Calculated properties

Crystal, Symmetry, System, Functional, Remark, Phonon mean-free-path threshold below which 50% of heat conduction occurs [nm]
IGZO, No. 160, "Y substitutional on Ga, ordered structure, neutral defects at 1 × 10²⁰ cm⁻³, 300 K, RTA", HSE06 (partly with r2SCAN force constants) + T-matrix and Boltzmann transport, "the same calculation in r2SCAN missed its lab check; the real, disordered material conducts heat much less well", 180